First-principles data

W2Mo2CrN5 [P3m1], ε_[0001] = -1.5%, uniaxial; r2SCAN; lattice parameter a 2.854 angstrom; c lattice constant 13.82 angstrom; crystallographic density Dx 11.61 g/cc; mean NN distance 2.131 angstrom; shortest center-to-vertex distance in the N coordination polyhedron 2.062 angstrom; maximum first-shell bond length around nitrogen 2.210 angstrom
HfPt2S2Se4 [P3m1], biaxial ε∥ = -2.4%, (0001) plane; HSE06+D3; lattice parameter a 3.573 angstrom; c lattice constant 17.56 angstrom; crystallographic density Dx 8.117 g/cc; mean NN distance 2.480 angstrom; shortest center-to-vertex distance in the Pt coordination polyhedron 2.392 angstrom; maximum first-shell bond length around platinum 2.472 angstrom
Si3N [Cmmm], under an applied pressure of 3 GPa; r2SCAN+rVV10; lattice parameter a 6.688 angstrom; b lattice parameter 11.49 angstrom; c lattice constant 5.101 angstrom; crystallographic density Dx 1.665 g/cc; mean NN distance 1.926 angstrom; shortest center-to-vertex distance in the N coordination polyhedron 1.117 angstrom
Bi2Sb2STe5, two-dimensional crystal; PBEsol; lattice parameter a 4.216 angstrom; b lattice parameter 7.301 angstrom; mean NN distance 2.958 angstrom; out-of-plane distance between the outermost atoms 7.428 angstrom
MgPb3S3Se [R3m], biaxial ε∥ = +4.5%, (0001) plane; r2SCAN; lattice parameter a 4.289 angstrom; c lattice constant 39.38 angstrom; crystallographic density Dx 6.519 g/cc; mean NN distance 2.937 angstrom; shortest center-to-vertex distance in the S coordination polyhedron 2.798 angstrom; maximum first-shell bond length around sulfur 3.030 angstrom
BaTaSbO6 [P312]; r2SCAN; lattice parameter a 5.370 angstrom; c lattice constant 5.701 angstrom; crystallographic density Dx 6.253 g/cc; mean NN distance 2.075 angstrom
Mn2FeAs [F-43m], ε_[111] = +1%, uniaxial; PBEsol; lattice parameter a 5.646 angstrom; crystallographic density Dx 8.884 g/cc; mean NN distance 2.437 angstrom; shortest center-to-vertex distance in the As coordination polyhedron 2.436 angstrom; maximum first-shell bond length around arsenic 2.472 angstrom; average strain perpendicular to the loading direction -0.266 %
W3Au [Pm-3n], ε_[111] = +1.6%, uniaxial; r2SCAN; lattice parameter a 5.047 angstrom; crystallographic density Dx 19.34 g/cc; mean NN distance 2.598 angstrom; shortest center-to-vertex distance in the Au coordination polyhedron 2.819 angstrom; maximum first-shell bond length around gold 2.824 angstrom; average strain perpendicular to the loading direction -0.668 %
Zn2Hg2SSe3 [P3m1]; HSE06; lattice parameter a 4.145 angstrom; c lattice constant 13.65 angstrom; crystallographic density Dx 6.548 g/cc; mean NN distance 2.480 angstrom; shortest center-to-vertex distance in the S coordination polyhedron 2.345 angstrom; maximum first-shell bond length around sulfur 2.564 angstrom
Sc2CuC2 [C2/m], ε_[001] = -2%, uniaxial; r2SCAN; lattice parameter a 10.33 angstrom; b lattice parameter 4.689 angstrom; c lattice constant 6.441 angstrom; crystallographic density Dx 4.311 g/cc; mean NN distance 2.033 angstrom; shortest center-to-vertex distance in the Sc coordination polyhedron 2.181 angstrom
Mg2InN [R-3m]; r2SCAN; lattice parameter a 3.213 angstrom; c lattice constant 22.76 angstrom; crystallographic density Dx 4.345 g/cc; mean NN distance 2.392 angstrom
Mg3Au2Zn [Cmmm]; r2SCAN; lattice parameter a 4.480 angstrom; b lattice parameter 13.51 angstrom; c lattice constant 3.432 angstrom; crystallographic density Dx 8.506 g/cc; mean NN distance 2.799 angstrom
V2CrSi6 [C222], biaxial ε∥ = +2%, (100) plane; r2SCAN; lattice parameter a 4.443 angstrom; b lattice parameter 7.947 angstrom; c lattice constant 6.427 angstrom; crystallographic density Dx 4.718 g/cc; mean NN distance 2.491 angstrom; shortest center-to-vertex distance in the Si coordination polyhedron 2.482 angstrom
AlGeTaO6 [P42nm], ε_[001] = +1%, uniaxial; HSE06; lattice parameter a 4.503 angstrom; c lattice constant 8.856 angstrom; crystallographic density Dx 6.965 g/cc; mean NN distance 1.905 angstrom; shortest center-to-vertex distance in the Ge coordination polyhedron 1.886 angstrom; maximum first-shell bond length around germanium 1.906 angstrom
TiMo2Pt2Al4 [C222], under an applied pressure of 4 GPa; r2SCAN; lattice parameter a 4.703 angstrom; b lattice parameter 8.357 angstrom; c lattice constant 6.859 angstrom; crystallographic density Dx 9.091 g/cc; mean NN distance 2.626 angstrom; average distance from the Ti site to its 10 nearest neighbors 2.741 angstrom
C10H6S2 [P-1], under an applied pressure of 1.5 GPa; HSE06+D3; lattice parameter a 5.621 angstrom; b lattice parameter 7.366 angstrom; c lattice constant 9.361 angstrom; crystallographic density Dx 1.677 g/cc; mean NN distance 1.218 angstrom; shortest center-to-vertex distance in the S coordination polyhedron 1.715 angstrom